First-principles data

α-quartz SiO2 in P3221, no. 154, nearest-neighbor C_Si–Al_Si pair, charge +1, spin 1, about C1 symmetry, nucleus: O with 1 Si at 1.68 Å and 1 Al at 1.81 Å, 4.07 Å from the atom with the most spin by r²SCAN on HSE06 geometries → nuclear quadrupole coupling constant of ¹⁷O -8.06 MHz, spin density integrated over the atom's Voronoi cell 0.549 electrons
La interstitial in amorphous SiOCN with an H content of 11%, lowest-energy site per supercell, averaged over supercells by r2SCAN (remark: not checked against measurements; the glass is a bond-switching model; charge or spin leaves the guest in some cells) → ε(+/0) − E_v 3.16 eV
wet-etch step in which F⁻(aq) cleaves the B-O bond of B(OH)F-OSi(OH)3 (model cluster for borosilicate glass), with 3 extra explicit water molecules and 1 M etchant, via an associative route by ωB97M-V/SMD//B3LYP-D4 (remark: this method missed its lab check; the change with temperature is unreliable; rough, as its top isn't a saddle) → ΔG‡(80 °C, largest rise from reactants or any earlier minimum) 97.1 kJ mol⁻¹, log10 of the Eyring rate constant per bond (s⁻¹) at 80 °C and 1 M etchant -1.5
reaction Ti(cyclo[CCHCHCHCH])Cl3* → TiCl3* + cyclo[CCHCHCHCH]* on Si-terminated C54-TiSi2(111) by optB88-vdW//rev-vdW-DF2 (remark: this method puts whole depositions too far uphill; the surface itself rearranges) → Δ_rE for separately adsorbed species 0.39 eV
gaseous InH(OH), name: hydrido(hydroxo)indium by CCSD(T)//ωB97X-D3(BJ) (remark: not checked against measurements) → vertical ionisation energy (VIE) 8.01 eV, IP_ad 7.11 eV, EA_v 1.36 eV, EA_ad 1.77 eV, vertical detachment energy of the anion 2.15 eV
single Cu adatom at a close-packed step on Cu(100) with Ta in every other edge site by transition-state theory on PBEsol (remark: the same calculation in r2SCAN+rVV10 missed its lab check on barriers; the added element's arrangement is assumed; the prefactor is assumed, and may be tenfold off) → per-path rate constant for interlayer exchange down the step at 25 °C 4.1e+09 s⁻¹, per-path rate constant for interlayer exchange down the step at 100 °C 1.6e+10 s⁻¹, per-path rate constant for interlayer exchange down the step at 250 °C 7.6e+10 s⁻¹, per-path rate constant for interlayer exchange down the step at 400 °C 1.8e+11 s⁻¹
a-Si3N4 with 4.3 NH2 sites and 4.3 NH sites per nm² of surface, surface N atom (bonded to 2 H and Si, and to Mo of the adsorbate; donating 2 H bonds to N; 0.7 Å below the adsorbate-free surface's top heavy atom) beside intact adsorbed Mo(NMe2)4, coverage = 0.86/nm2 by r²SCAN ΔSCF on r²SCAN+rVV10 geometries (remark: its lab check passed, but had no case like this; one small patch, and a learned potential made the glass; the surface is metastable, as it has a lower form; partly dissociated, with a bond stretched by over 18%; a bond of the surface opens) → N 1s binding energy (referenced to the vacuum level of the adsorbate-free surface, calibrated to one measured line) 402.62 eV, N 1s binding energy shift relative to the substrate peak 1.60 eV, N 1s initial-state shift vs. the substrate line 1.28 eV, final-state contribution to the N 1s core-level shift relative to the substrate peak 0.32 eV
Σ65 (11 3 0)[001] symmetric tilt grain boundary in bcc Ta by r2SCAN → minimum Ta-Ta distance 2.63 Å
rhombohedral BaTiO3 in R3m, no. 160, Hf_Ba center by r2SCAN (remark: this charge state isn't settled) → nearest-neighbour Hf–O distance, charge state +1 2.01 Å, Hf displacement from the ideal lattice site, charge state +1 0.87 Å
decomposition of adsorbed Ti(NH3)F4 to adsorbed TiF4 and adsorbed NH3 on N/Ti-terminated TiN(100) by rev-vdW-DF2 (remark: this method puts whole depositions too far uphill) → Δ_rE for separately adsorbed species 0.20 eV
cubic SrTiO3 in Pm-3m, no. 221, H_O center by DD-RSH-CAM → nearest-neighbour H–Ti distance, charge state +1 2.08 Å, H displacement from the ideal lattice site, charge state +1 0.00 Å, nearest-neighbour H–Ti distance, charge state 0 2.05 Å, H displacement from the ideal lattice site, charge state 0 0.02 Å
monoclinic HfO2 in P21/c, interstitial Ag, in its lowest form at each charge by HSE06 (remark: the supercell may bias an open shell's anisotropy; not checked against measurements) → ∂E^f/∂ε_biax, (001) plane, tensile ε > 0, q = +2, E_F = VBM -174 meV/%, ∂E_form/∂ε for [100] uniaxial loading with free lateral relaxation, tensile strain positive, charge +2, Fermi energy at the VBM -43 meV/%
amorphous InGaZnO4, O atom (bonded to 2 In and 2 Zn; 3.73 Å from the defect) at an O vacancy (charge +2; the missing O was bonded to 1 In, 1 Ga and 2 Zn; nearest metals Ga at 2.0 Å, Zn at 2.1 Å, Zn at 2.2 Å, In at 2.4 Å and Ga at 3.5 Å) by LAK on r²SCAN geometries (remark: such values missed their lab check; a learned potential made the glass) → C_Q(¹⁷O) -1.99 MHz
bare Ir(111), B atom (in BCl2; bonded to 2 Cl, and to Ir of the surface) of reacted BCl3 (split into BCl2 (on Ir) and Cl (on Ir)), coverage 0.98 per nm² by r²SCAN+rVV10 (remark: other products may be lower) → shortest B–Cl bond length 1.75 Å, longest B–Cl bond length 1.87 Å, B–Ir bond length to the surface 1.99 Å, height along the surface normal, measured from the adsorbate-free slab's topmost heavy atom 2.1 Å
near-interface oxygen vacancy in a-SiO2/a-InGaZnO4, 0.8 Å from interface 1 on the amorphous InGaZnO4 side by HISS (remark: one site in one model; a metastable level in HSE06; the glass itself may hold the carrier; the same calculation in HSE06 missed its lab check) → thermodynamic charge-state transition energy (+1/0) measured from the valence band top of amorphous InGaZnO4 3.26 eV
gaseous NbF5(NH3), name: amminepentafluoroniobium by B2GP-PLYP-D3(BJ)//ωB97X-D3(BJ) (remark: not checked against measurements) → vertical ionisation energy (VIE) 13.40 eV, adiabatic ionization energy (cation is a weakly bound complex of fragments) 10.53 eV, EA_v 0.45 eV, EA_ad 1.29 eV, vertical detachment energy of the anion 1.92 eV
W single atom on pristine 1H-phase MoSe2 monolayer, free-standing by RPBE on r²SCAN+rVV10 geometries (remark: not checked against measurements; the top is a crossing of two electronic states; a trap on the path costs more to leave; assumes that the spin changes freely) → E_b for penetration through the sheet, from the landing site 0.17 eV
SiCl4 adsorbed on chlorinated rutile TiO2(110) with 2.6 terminal and 2.6 bridging Cl per nm², not dissociated, surface concentration 0.87E14 cm-2 by rev-vdW-DF2//r²SCAN+rVV10 (remark: not checked against measurements; depends on the slab's thickness) → energy of adsorption, negative when adsorption is favorable -0.46 eV
amorphous In-Ga-Zn oxide (In:Ga:Zn = 3:1:2), O atom (bonded to 3 In; 3.59 Å from the defect) at interstitial H (charge -1; as a hydroxyl; nearest metals In at 2.3 Å, In at 2.4 Å, In at 2.4 Å, In at 2.8 Å and In at 2.9 Å) by r2SCAN (remark: such values missed their lab check; a learned potential made the glass; it may ionize in a larger cell; metals trap two of the electrons, and in HSE06 such forms are almost never as stable as charge +1) → C_Q(¹⁷O) 5.36 MHz, quadrupolar asymmetry parameter η_Q 0.36
gas-phase dissociative electron attachment e⁻ + Si(CH2Ph)(OMe)3 → Si(CH2Ph)(OMe)2⁻ + OCH3 by B2GP-PLYP-D3(BJ)//ωB97X-D3(BJ) (remark: not checked against measurements) → thermochemical threshold at 0 K 3.89 eV
dissociative electron ionisation of an isolated PtO(OH)2 molecule into PtO(OH)⁺, neutral OH and 2 outgoing electrons by CCSD(T)//ωB97X-D3(BJ) (remark: not checked against measurements; some of this molecule's thresholds have a large triples correction) → thermochemical threshold at 0 K 11.75 eV
O vacancy close to the Al0.25Ga0.75N(0001)/Al2O3 interface, Ga-face (0001) Al0.25Ga0.75N against a-Al2O3, interface 1, 0.8 Å into the amorphous side, local environment 2 Al + 1 Ga by HISS (remark: one site in one model; a metastable level in HSE06; a nearby site is lower; a lower state of another sort isn't counted; a lower structure may be missing; the same calculation in HSE06 missed its lab check) → (+2/+1) charge transition level above the VBM of Al0.25Ga0.75N 2.91 eV
Al in Fm-3m, cleavage through a sheet of Co on Al sites in the (111) plane, 3.63 Co per nm² or 1 per 4 primitive cells of the plane, neutral cell, cut between atomic planes 2.30 Å apart, with Co on the relaxed surface after cleaving by r2SCAN → vacuum work function (of the face with Co) 4.08 eV
zinc-blende AlAs in F-43m, Ge on Al's site by HSE06 (remark: a further charge may be stable; this method missed its lab check) → max. stable charge state q 1 e, lower limit of the stable charge states 0.00 e
dissociative electron ionisation of an isolated W(CO)3(NH3) molecule into W(CO)2(NH3)⁺, neutral CO and 2 outgoing electrons by ωB97M-V//ωB97X-D3(BJ) (remark: not checked against measurements; far from the other functionals) → thermochemical threshold at 0 K 8.92 eV
solid Ti(C5H10NO2)4 (C5H10NO2 has SMILES CCN(CC)C(=O)[O-]), molecular crystal, SG P21/c, 4 f.u./primitive cell, disordered structure treated as ordered by rev-vdW-DF2 (remark: this method missed its lab check on differences between like compounds; a free molecule wasn't fully relaxed; this functional's sublimation energies depend on the pseudopotentials) → sublimation energy excluding zero-point and thermal contributions 204.8 kJ mol⁻¹, sublimation enthalpy at 298 K, estimated as the static lattice energy magnitude minus 2RT 199.9 kJ mol⁻¹, rigid-molecule static sublimation energy (in-crystal molecular geometry) 217.2 kJ mol⁻¹, monomer relaxation energy E(optimized) − E(crystal geometry) -12.3 kJ mol⁻¹
amorphous indium gallium zinc oxide with an atomic ratio of In:Ga:Zn = 4:2:3, In atom (bonded to 6 O; 2.83 Å from the defect) at interstitial H (charge +1; as a hydroxyl; nearest metals Ga at 2.4 Å, In at 2.7 Å, Ga at 2.8 Å, In at 2.8 Å and In at 2.8 Å) by HSE06 on r²SCAN geometries (remark: such values missed their lab check, which had only other elements; a learned potential made the glass) → ¹¹⁵In C_Q -153 MHz
Si-H cleavage reaction between the F⁻ anion and silicon in aqueous media (cluster model: SiH(SiH3)2-H), 1 further explicit water, etchant at 1 mol/L, associative path by ωB97M-V/SMD//B3LYP-D4 (remark: this method missed its lab check; with so few waters the separated reactants lie too high, so the etchant seems too reactive) → ΔG‡(25 °C, largest rise from reactants or any earlier minimum) 72.1 kJ mol⁻¹, log10 of the Eyring rate constant per bond (s⁻¹) at 25 °C and 1 M etchant 0.2, log_10 of the per-bond second-order Eyring rate constant (M⁻¹ s⁻¹) at 25 °C in the dilute limit 0.2
nitrogen-containing SiO2 on the (001) surface of silicon, N atom (bonded to 3 Si at 1.72 to 1.80 Å; 3.5 Å from the defect's centre; 0.4 Å into the amorphous SiO2 from the interface) at a Si dangling bond (backed by three Si) (charge 0; spin moment 1 μB; 1.4 Å into the Si from the interface) in a stack by HSE06 ΔSCF (remark: atoms' shifts narrowly missed their lab check; one small model of the interface; the mean of any spin-split line) → N 1s CLS vs. the same atom with the defect absent -0.02 eV
gas-phase dissociative electron attachment e⁻ + HfF(NMe2)2 → Hf(NMe2)2⁻ + F by ωB97M-V//ωB97X-D3(BJ) (remark: not checked against measurements) → thermochemical threshold at 0 K 6.74 eV
ZnS in P63mc, no. 186, inclusion of four cubically stacked layers on (0001), upper and lower faces combined by r2SCAN (remark: not checked against measurements) → planar fault energy -26.0 mJ/m², unrelaxed fault energy -25.2 mJ/m²
gaseous ZrBr3⁻, triplet, anion of: zirconium tribromide by PBE0-D3(BJ)//ωB97X-D3(BJ) (remark: the singlet is spin-contaminated, so the true gap may differ much; a ground state's spin is unsure) → singlet–triplet splitting ΔE_ST (singlet minus triplet, no ZPE) 0.11 eV